Calculated properties

Within r²SCAN-D4//ωB97X-D3(BJ), the gas-phase dissociative electron attachment e⁻ + GaMe(dmae) → GaMe + dmae⁻ (dmae: 2-dimethylaminoethoxo) (remark: not checked against measurements) is found to have a thermodynamic threshold energy at 0 K of 1.24 eV.

Within r²SCAN-D4//ωB97X-D3(BJ), the gas-phase ion-pair formation e⁻ + BF3(SMe2) → BF2(SMe2)⁺ + F⁻ + e⁻ (remark: not checked against measurements) is found to have a thermodynamic threshold energy at 0 K of 9.11 eV.

the dissociative attachment process e + NbF₅(AsH₃) → F⁻ + NbF₄(AsH₃) in the gas phase was studied in B2GP-PLYP-D3(BJ)//ωB97X-D3(BJ) (remark: not checked against measurements), where its thermodynamic threshold energy at 0 K equals 2.00 eV.

Within PBE0-D3(BJ)//ωB97X-D3(BJ), the capture of a free electron by vapor-phase SiCl₂(C₂H₄) with dissociation to SiCl₂⁻ + C₂H₄ (remark: not checked against measurements) is found to have a thermodynamic threshold energy at 0 K of -0.14 eV.

Within r²SCAN-D4//ωB97X-D3(BJ), the gas-phase electron-impact dissociative ionization e + Y(SiH₃)₃ → Y(SiH₃)₂⁺ + SiH₃ + 2e (remark: not checked against measurements; a ground state's spin is unsure) is found to have a thermodynamic threshold energy at 0 K of 8.50 eV.

the dissociative attachment of a free electron to CoCl(CO)₂ (gas phase, products Co(CO)₂⁻ and Cl) was studied in r²SCAN-D4//ωB97X-D3(BJ) (remark: not checked against measurements; a ground state's spin is unsure), where its thermodynamic threshold energy at 0 K equals 2.86 eV.

the gas-phase dissociative electron attachment e⁻ + P(OEt) → P + OEt⁻ was studied in CCSD(T)//ωB97X-D3(BJ) (remark: not checked against measurements), where its thermodynamic threshold energy at 0 K equals 1.55 eV.

the gas-phase dissociative ionization e⁻ + AlPhCl2 → AlCl2 + Ph⁺ + 2 e⁻ was studied in CCSD(T)//ωB97X-D3(BJ) (remark: not checked against measurements), where its thermodynamic threshold energy at 0 K equals 12.32 eV.

the gas-phase ion-pair formation e⁻ + HfCl2(OMe)2 → HfCl(OMe)2⁺ + Cl⁻ + e⁻ was studied in ωB97M-V//ωB97X-D3(BJ) (remark: not checked against measurements), where its thermodynamic threshold energy at 0 K equals 8.27 eV.

Within PBE0-D3(BJ)//ωB97X-D3(BJ), the gas-phase dissociative ionization e⁻ + WCp(CO)(NO) → W(CO)(NO) + Cp⁺ + 2 e⁻ (remark: not checked against measurements; the double hybrid and the other functionals disagree; a ground state's spin is unsure) is found to have a thermodynamic threshold energy at 0 K of 13.24 eV.

Within B2GP-PLYP-D3(BJ)//ωB97X-D3(BJ), the gas-phase dissociative ionization e⁻ + SnCl3(NHtBu) → SnCl2(NHtBu) + Cl⁺ + 2 e⁻ (remark: not checked against measurements) is found to have a thermodynamic threshold energy at 0 K of 16.39 eV.

the gas-phase ion-pair formation e⁻ + BMe2(NHtBu) → BMe2⁻ + NHtBu⁺ (rearranged) + e⁻ was studied in PBE0-D3(BJ)//ωB97X-D3(BJ) (remark: not checked against measurements), where its thermodynamic threshold energy at 0 K equals 10.39 eV.